When MnGa7Mo8O32 (space group #42) is calculated with r2SCAN+U, the calculated bandgap is 1.19 eV. When BiZn2VO6 (space group #2) is calculated with r2SCAN, the elongation of the equilibrium crystal shape is 1.16, the flatness of the Wulff polyhedron is 1.083, the dominant facet family's share of the equilibrium crystal shape (ECS) area is 26 %, the average surface energy γ_avg of the Wulff particle is 0.60 J m⁻², the formation energy ΔEf for a 5 nm crystallite is -1.855 eV per atom and the Wulff crystal sphericity is 0.88. We ran r2SCAN on TiWB2 (space group #38) and found that its volume per atom is 10.2 Å³ per atom. We ran HSE06 on NaTaN2 (space group #122) and found that its calculated lowest direct bandgap is 3.87 eV.